Calculated properties

With PET-MAD-S 1.6 (machine-learned potential), we obtain for L12 TiPt₃ (#221) an E_form of -0.92 eV/atom.
Calculations on Sr₂Au₃Ag (#8) with HSE06 (remark: doubtful: it includes the strain energy of another functional's geometry) yield an E_form of -0.60 eV/atom.
Calculations on RuCo3Ni3Zn (Fmm2) with PBEsol yield an E_form of 0.04 eV/atom.
Calculations on Cs4MgAsP (R3m) with WC yield an E_form of -0.50 eV/atom.
With LDA, we obtain for Hg2Zn3Se4Te (R3m) (remark: doubtful: it includes the strain energy of another functional's geometry) an E_form of -0.37 eV/atom.
With PET-MAD-S 1.6 (machine-learned potential), we obtain for HfTaN₂ (#164) an E_form of -1.29 eV/atom.
With r2SCAN+rVV10, we obtain for ordered PbSnTe₁.₂₅Se₀.₇₅ (#8) an E_form of -0.41 eV/atom.
With SevenNet-0 (machine-learned potential), we obtain for MgBeSnPbP₄ (#82) an E_form of -0.09 eV/atom.
Calculations on ordered SrNa₂Se₁.₅S₀.₅ (#8) with LDA (remark: doubtful: it includes the strain energy of another functional's geometry) yield an E_form of -1.50 eV/atom.
Calculations on V5Cr4 (I4/mmm) with r2SCAN-L (remark: doubtful: it includes the strain energy of another functional's geometry) yield an E_form of -0.04 eV/atom.
Calculations on Hg₄PoTe₃ (#221) with SCAN (remark: doubtful: it includes the strain energy of another functional's geometry) yield an E_form of -0.02 eV/atom.
With BEEF-vdW, we obtain for Ba3Sr3Mg3ZnHg2N3 (Pmmm) an E_form of -0.39 eV/atom.